DFT results

When the reaction Al(OiPr)2* + iPrOH(g) → Al(OiPr)3* + H* (on O) at a top Al atom (originally bonded to 3 O) on bare α-Al2O3(0001) (1.37 nm² cell) is calculated with HSE06-D3(BJ)//r2SCAN+rVV10 (remark: not checked against measurements), the reaction energy of the ligand's uptake is -3.49 eV.
We ran r2SCAN+rVV10 on the reaction Hf* + NMe3(g) → Hf(NMe3)* at a top Hf atom (originally bonded to 6 F; already out on the surface, 6.3 Å from its lattice site) on fluorinated monoclinic HfO2(-111), with 18.3 F per nm² (in a rebuilt form of the surface, 1.31 nm² cell) (remark: not checked against measurements; the surface has many rebuilt forms, and lower ones may exist; the surface is metastable, as it has a lower form) and found that its reaction energy of the ligand's uptake is -1.99 eV.
We ran HSE06-D3(BJ)//r2SCAN+rVV10 on the reaction Zr(NMe2)* + F* + Ga(NMe2)3(g) → Zr(NMe2)2* + GaF(NMe2)2(g) at a top Zr atom (originally bonded to 6 F) on β-ZrF4 (-111) surface (lateral cell area of 1.80 nm²) (remark: not checked against measurements; a state may be metastable) and found that its reaction energy of the ligand's uptake is 0.52 eV.
We ran r2SCAN+rVV10 on the reaction Al(NMe2)2* + F* + Ga(NMe2)3(g) → Al(NMe2)3* + GaF(NMe2)2(g) at a top Al atom (originally bonded to 5 F) on α-AlF3(11-20) (lateral cell area of 1.39 nm²) (remark: not checked against measurements; a state may be metastable) and found that its reaction energy of the ligand's uptake is 1.56 eV.